The (120) surface of ZnF2 (space group Pbcn) was studied in r2SCAN+rVV10, where its γ_surf equals 0.83 J/m2.
the Mn3Fe (101) surface (space group P4/mmm) was studied in DFT-r2SCAN, where its γ_surf equals 2.09 J/m2.
the rutile-type calcium dichloride (210) surface was studied in DFT-r2SCAN, where its γ_surf equals 0.33 J/m2.
The (113) surface of YPd15Sn4 (space group P4/mmm) was studied in DFT-r2SCAN, where its γ_surf equals 1.41 J/m2.
Within r2SCAN+rVV10, the Zr3NbFe8 (113) surface (space group P-4m2) is found to have a γ_surf of 2.86 J/m2.
Within DFT-r2SCAN, the Mg19SbCN9S2 (10-12) surface (space group P6_3/mmc) is found to have a γ_surf of 1.53 J/m2.
Within r2SCAN+U, the LuCuO3 (010) surface (space group P2_12_12_1) is found to have a γ_surf of 0.99 J/m2.
Within r2SCAN+rVV10, the CsInO2 (110) surface (space group I-42d) is found to have a γ_surf of 0.96 J/m2.
Within DFT-r2SCAN, the La2Be2GeSi (10-12) surface (space group P-6m2) is found to have a γ_surf of 1.18 J/m2.
the Cd3NiCr8S16 (11-1) surface (space group Cc) was studied in DFT-r2SCAN (remark: may be polar), where its γ_surf equals 1.00 J/m2.
the LiCuBe4 (111) surface (space group F-43m) was studied in DFT-r2SCAN, where its γ_surf equals 2.09 J/m2.
The (111) surface of Co6RhPt (space group Fm-3m) was studied in DFT-r2SCAN, where its γ_surf equals 2.13 J/m2.